At the RPBE level, Ta substituting for Al at the Σ11 (113)[1-10] symmetric tilt grain boundary in L12 Al3Sc (0.9 solute atoms per nm²) (remark: not checked against measurements) shows an E<sub>seg</sub> at the most stable site vs. the same site type in bulk Al<sub>3</sub>Sc (negative if bound) of -0.24 eV.